Simulation summary

Al3Cu4GaIr4Zr4 (space group P-43m) | MACE-MPA-0 (machine-learned potential) | formation energy from the elements -0.59 eV atom⁻¹
Mg3Se4Zn (space group P-43m) | DFT-PBEsol | formation energy from the elements -1.07 eV atom⁻¹
Cu2MgSe4Sn (space group Pmn21) | DFT-r2SCAN | formation energy from the elements -0.61 eV atom⁻¹
Ir2Ti3W (space group P4/mmm) | DFT-PBEsol | formation energy from the elements -0.63 eV atom⁻¹
HfSe6Ta2 (space group C2/m) | rVV10 | formation energy from the elements -0.89 eV atom⁻¹
FePt5 (space group P-62m) | DFT-r2SCAN | formation energy from the elements -0.14 eV atom⁻¹
RbNbCl6 (space group R-3m) | DFT-HSE06 | formation energy from the elements -1.60 eV atom⁻¹
MnCo3Ru2 (space group Amm2) | DFT-r2SCAN (remark: doubtful: it includes the strain energy of another functional's geometry) | formation energy from the elements 0.31 eV atom⁻¹